{"compound": "amorphous HfO2 with 6.7 OH per nm²", "system": "reaction Hf(NMe2)4 → HfC8H24N4(H)* (in which the surface's O-H bond parts, with what it took from the surface in brackets; Hf(NMe2)4 = tetrakis(dimethylamido)hafnium) at a full inhibitor layer of 1,2,4-triazole (bound by triazole + OH* → C2H2N3* + H2O; 4.2 per nm²), less one molecule per cell,, 1.19 nm² cell, gas at 10 Pa", "method": "transition-state theory on ωB97M-V//r²SCAN+rVV10", "remark": "not checked against measurements; one patch of a glass that a learned potential made; with estimated vibrations", "log10 of the forward rate per site in s⁻¹, ignoring the reverse reaction (250 °C)": 4.1}
{"compound": "wurtzite-type AlN with zinc substituted on 16.7% and titanium on 16.7% of the cation sites", "system": "(0001) film at 0% biaxial strain, one quasi-random Al32Zn8Ti8N48 cell", "method": "r2SCAN", "remark": "the same calculation in r2SCAN+rVV10 missed its lab check", "electromechanical coupling kt² [%]": 6.7}
{"compound": "polar Pca2₁ phase of Hf0.5Zr0.5O2 with 6.25 cat.% Ce", "system": "stress-free, one quasi-random Hf15Zr15Ce2O64 cell, uniform polarization reversal with oxygen crossing the cation planes, through Pbcm", "method": "PBEsol", "remark": "not checked against measurements", "switching barrier [meV per formula unit]": 149.3, "energy of the reversed state relative to the start, with the dopants left in place [meV per formula unit]": 0.1, "spontaneous polarization (half the charge switched along c) [μC/cm²]": 68.6}
{"compound": "an adlayer of CH on Si-terminated C54-TiSi2(111)", "system": "1.36 nm² cell", "method": "rev-vdW-DF2", "remark": "not checked against measurements", "mean formation energy per adsorbate (0.7 per nm², against CH4(g) and H2(g)) [eV]": 1.10, "mean formation energy per adsorbate (2.2 per nm², against CH4(g) and H2(g)) [eV]": 1.03, "mean formation energy per adsorbate (4.4 per nm², against CH4(g) and H2(g)) [eV]": 1.00}
{"compound": "reaction 4 MoOCl3(g) + 4 CO(g) → Mo(s) + 3 MoCl4(g) + 4 CO2(g)", "method": "r²SCAN+rVV10//rev-vdW-DF2", "remark": "this method missed its lab check, putting depositions too far uphill", "electronic reaction energy [eV]": -3.59, "reaction free energy with each gas at 1 bar (200 °C) [eV]": -1.85, "reaction free energy with each gas at 1 bar (300 °C) [eV]": -1.54, "reaction free energy with each gas at 1 bar (400 °C) [eV]": -1.23}
{"compound": "molecular O2 interstitial defect in a-InGaZnO4", "system": "at a site beside a void where it rests at charge 0 as a triplet O2 molecule, with O bonded to In at 2.62 Å, and O bonded to no metal", "method": "HISS", "remark": "a learned potential made the glass; not checked against measurements, and a related check on crystals missed; one site in one model; includes a lasting rearrangement of the glass", "effective correlation energy U [eV]": 0.10}
{"compound": "polar Pca2₁ phase of Hf0.5Zr0.5O2 with 3.12 cat.% Te", "system": "stress-free, one quasi-random Zr16Hf15TeO64 cell", "method": "r²SCAN+rVV10", "mean Bader charge of Te [e]": 2.49, "mean Bader charge of Hf [e]": 2.73, "mean Bader charge of Zr [e]": 2.69, "mean Bader charge of O [e]": -1.35}
{"compound": "bare ruthenium(0001)", "system": "(benzene)(1,3-cyclohexadiene)ruthenium adsorbed on a full inhibitor layer of acetylacetone (enol) (bound by Hacac → C5H7O2* + ½ H2; 2.5 per nm²), 1.57 nm² cell", "method": "transition-state theory on rev-vdW-DF2//r²SCAN+rVV10", "remark": "not checked against measurements; with estimated vibrations", "Arrhenius activation energy of molecular desorption (250 °C) [eV]": 0.65, "log10 of the rate constant of molecular desorption in s⁻¹ (150 °C)": 10.2, "log10 of the rate constant of molecular desorption in s⁻¹ (250 °C)": 11.7, "log10 of the rate constant of molecular desorption in s⁻¹ (350 °C)": 12.7}
{"compound": "gaseous SnH(NMe2)", "system": "name: (dimethylamido)hydridotin", "method": "ωB97M-V without VV10//ωB97X-D3(BJ)", "dipole moment [D]": 0.86}
{"compound": "reaction Ta((CH3)3CN)(N(CH3)2)3(g) + 2 SiH2I2(g) → TaSi2(s) + CH3C(CH2)CH3(g) + 2 CH3NCH2(g) + 2 HCN(g) + 7/2 H2(g) + 4 HI(g)", "method": "rev-vdW-DF2", "remark": "this method missed its lab check, putting depositions too far uphill", "electronic reaction energy [eV]": 9.05, "reaction free energy with each gas at 1 bar (200 °C) [eV]": 1.55, "reaction free energy with each gas at 1 bar (300 °C) [eV]": 0.25, "reaction free energy with each gas at 1 bar (400 °C) [eV]": -1.06}
{"compound": "bare copper(111)", "system": "reaction Ru(EtCp)2 → C14H17Ru* + H* (by C-H scission; Ru(EtCp)2 = bis(ethylcyclopentadienyl)ruthenium) at a full inhibitor layer of ethanol (bound by EtOH → C2H5O* + ½ H2; 4.7 per nm²), less one molecule per cell,, 1.48 nm² cell, gas at 10 Pa", "method": "transition-state theory on rev-vdW-DF2//r²SCAN+rVV10", "remark": "not checked against measurements; an unconfirmed saddle; assumes that the H is carried off; the inhibitors move aside, over an unknown barrier; with estimated vibrations", "log10 of the net rate per site in s⁻¹, ignoring competing reactions (150 °C)": -10.3, "log10 of the net rate per site in s⁻¹, ignoring competing reactions (250 °C)": -8.5, "log10 of the net rate per site in s⁻¹, ignoring competing reactions (350 °C)": -7.2}
{"compound": "RuAl(110) (clean surface)", "system": "Cl atom (in CH3AlCl; bonded to Al, and to Ru of the surface) of reacted AlMeCl2 (split into CH3AlCl (on Ru) and Cl (on Al and Ru)), coverage 1.00 per nm²", "method": "PBEsol ΔSCF on r²SCAN+rVV10 geometries", "remark": "not checked against measurements; other products may be lower", "core-level Cl 2p3/2 binding-energy shift (relative to Cl bonded to Al in gaseous AlMeCl2, after adding the adsorbate-free surface's work function) [eV]": -2.37}
{"compound": "otherwise Cl-passivated Si(001)-(2 × 1) surface", "system": "reaction SiH3Cl(g) → SiH3* + Cl* (dissociative adsorption) at the two atoms of one dimer (bare Si and bare Si), 2.36 nm² cell", "method": "RPBE//r²SCAN+rVV10", "remark": "not checked against measurements", "adsorption energy before reaction (negative if bound) [eV]": 0.01, "reaction energy (from the separated reactants to the product) [eV]": -1.48}
{"compound": "amorphous Al2O3 with 7.2 OH groups/nm²", "system": "surface O atom (bonded to 3 Al, and to In of the adsorbate; 1.8 Å below the adsorbate-free surface's top heavy atom) beside intact adsorbed InCl3, coverage 0.90 per nm²", "method": "r²SCAN+rVV10", "remark": "one small patch, and a learned potential made the glass; the surface is metastable, as it has a lower form; a bond of the surface opens", "shortest bond length O-Al [Å]": 1.85, "longest bond length O-Al [Å]": 1.94, "bond length O-In (to the adsorbate) [Å]": 2.33}
{"compound": "aqueous conversion of [Au(C6H4N3)(H2O)] (linear, singlet, ligand bound by 1 ring N) to [Au(C6H5N3)(OH)] (linear, singlet, ligand bound by 1 ring N, protonated at ring N)", "system": "balanced by liquid water; ligand, in any protonation state: benzotriazole", "method": "ωB97M-V/SMD//B3LYP-D4 with 12 explicit outer waters and a learned potential's vibrations", "remark": "not checked against measurements; unsure by about 10 kJ/mol", "standard Gibbs energy change at 25 °C [kJ/mol]": 20.0}
{"compound": "amorphous 10:1:1 indium-gallium-zinc oxide", "system": "O atom (bonded to 3 In at 1.99 to 2.16 Å), defect-free, quenched sample 4", "method": "HSE06 on r²SCAN geometries", "remark": "such values missed their lab check; a learned potential made the glass; the sign means little, as η is near 1", "quadrupole coupling C_Q of ¹⁷O [MHz]": 4.58}
{"compound": "decomposition of adsorbed Ti(CH3CH(CH3)O) to an adsorbed Ti atom and adsorbed CH3CH(CH3)O on the Al-terminated (110) surface of Al3Ti", "method": "optB88-vdW//rev-vdW-DF2", "remark": "the same calculation in rev-vdW-DF2 missed its lab check; the program warned about an electronic state", "activation barrier from the adsorbed reactant [eV]": 0.93}
{"compound": "bare W(110)", "system": "reaction Mo(C6H6)2 → C12H11Mo* + H* (by C-H scission), 1.13 nm² cell", "method": "optB88-vdW//r²SCAN+rVV10", "remark": "r2SCAN+rVV10 missed its lab check on barriers; a structure isn't fully relaxed; crowded by its periodic images", "transition-state energy (relative to the separated reactants) [eV]": -2.86}
{"compound": "otherwise clean GaN(10-10)", "system": "reaction H2(g) + CH3* → H* + CH4(g) (exchange with a surface group; the molecule's H atom bonds to the surface group's C atom, and the rest of the molecule stays on the surface) at a surface Ga atom, a neighbouring N bears H, 1.32 nm² cell", "method": "r²SCAN+rVV10", "Bader charge of the reacting Ga atom at the transition state [e]": 1.64, "Bader charge of the reacting C atom at the transition state [e]": -0.45}
{"compound": "gas-phase DEA reaction IrBr(CO) + e⁻ → Ir(CO) + Br⁻", "method": "B2GP-PLYP-D3(BJ)//ωB97X-D3(BJ)", "remark": "not checked against measurements", "thermochemical threshold energy at 0 K [eV]": -0.47}
{"compound": "[Co(NO3)(H2O)5]2+ cation in aqueous media", "system": "octahedral, singlet, ligand bound by 1 O; ligand, in any protonation state: nitrate", "method": "B3LYP-D4/C-PCM with no outer waters", "bond length from Co to the ligand's O [Å]": 1.900, "shortest bond length from Co to water [Å]": 1.906, "longest bond length from Co to water [Å]": 1.925}
{"compound": "alpha-quartz SiO2", "space_group": "#154", "system": "N at an interstitial site, net spin 1 μB at charge 0 and 0 μB at charge -1", "method": "r2SCAN", "remark": "such values missed their lab check", "relaxation energy (charge 0, from the geometry of charge -1) [eV]": 2.36, "Huang Rhys factor (charge 0, from the geometry of charge -1)": 87, "effective phonon energy (charge 0, along the 0/-1 configuration coordinate) [meV]": 24, "relaxation energy (charge -1, from the geometry of charge 0) [eV]": 2.00, "Huang Rhys factor (charge -1, from the geometry of charge 0)": 52, "effective phonon energy (charge -1, along the 0/-1 configuration coordinate) [meV]": 34}
{"compound": "CHCHCCCH* dissociation into CHCHC* and CHC* on the Ni/Si-terminated NiSi(111) surface", "method": "r²SCAN+rVV10//rev-vdW-DF2", "remark": "not checked against measurements", "reaction energy (each species adsorbed separately) [eV]": 0.39}
{"compound": "CdSe", "space_group": "P63mc", "system": "prismatic stacking fault on (11-20), with a shift of 1/2[1-101]", "method": "r2SCAN", "expansion normal to the fault [Å]": 0.316}